| Formula | Symmetry | Case | Functional | Result |
|---|---|---|---|---|
| ZnIr₂V | P4/mmm, #123 | (001) plane strained biaxially by +2%, remaining dimensions unchanged | r2SCAN+rVV10 | computed energy gap 0.00 eV |
| Hf2W3VC6 | P3m1 | - | r2SCAN+SOC | density of states within about 0.4 eV of the Fermi energy 0.387 states/eV per atom |
| Mg2SnSiN4 | I-42m | at 5 GPa | DFT (PBEsol) | volume per atom 11.7 A^3/atom |
| VGe2 | I4/mmm | - | SCAN | density of states within about 0.2 eV of the Fermi energy 0.409 states/eV per atom; mean magnitude of the group velocity on the Fermi surface 5.154 10⁵ m/s |